Computed values

* bixbyite indium sesquioxide, fluorine-hafnium pair (F_i–Hf_In), charge +1, spin 1/2, on the In site with 6 O at a mean 2.19 Å, about C1 symmetry, nucleus: In with 6 O at 2.11 to 2.24 Å, 4.61 Å from the atom with the most spin: r²SCAN on HSE06 geometries (remark: a lower, rearranged state exists; the isotropic part lacks core polarization) Fermi contact hyperfine parameter a of ¹¹⁵In -37.6 MHz, axial hyperfine parameter b for indium-115 (with A∥ = a + 2b) 1.77 MHz
* zinc-blende InP (F-43m), Mg on In's site next to a vacancy of P, charge +1, spin 1/2, about C3v symmetry, nucleus: In with 4 P at 2.55 to 2.59 Å, 4.02 Å from the atom with the most spin, mean of 6 alike: DD-PBE0 on HSE06 geometries (remark: this charge is never the stable one; the isotropic part lacks core polarization) Fermi contact hyperfine parameter a of ¹¹⁵In 43.3 MHz, axial hyperfine parameter b for indium-115 (with A∥ = a + 2b) 2.52 MHz
* monoclinic HfO2 (P21/c), In on Hf's site next to S on O's site, charge 0, spin 1/2, on the O site with 3 Hf at a mean 2.08 Å, about C1 symmetry, nucleus: In with 5 O at 2.07 to 2.38 Å and 1 S at 2.36 Å, part of the defect, 2.36 Å from the atom with the most spin: r²SCAN on HSE06 geometries (remark: this charge is never the stable one; the isotropic part lacks core polarization) Fermi contact hyperfine parameter a of ¹¹⁵In 60.2 MHz, axial hyperfine parameter b for indium-115 (with A∥ = a + 2b) 9.37 MHz
* indium gallium zinc oxide (P2/m), substitutional technetium on the gallium site, Ga and Zn ordered in rows, charge +1, spin 3/2, about Cs symmetry, nucleus: In with 6 O at 2.15 to 2.32 Å, 3.72 Å from the atom with the most spin: HSE06 (remark: the isotropic part lacks core polarization) Fermi contact hyperfine parameter a of ¹¹⁵In 11.6 MHz, axial hyperfine parameter b for indium-115 (with A∥ = a + 2b) 1.20 MHz